First-principles data

GFN1-xTB (tight binding) predicts that WMoS2Se2 (space group P3m1, #156) ((0001) biaxial strain, ε = +1.2%) (remark: without LO-TO splitting) has a highest optical phonon frequency at Γ of 413 cm^-1.
DFT (PBEsol) predicts that Li2TaNbO6 (space group P4/m, #83) has a ΔE_f of -2.64 eV per atom.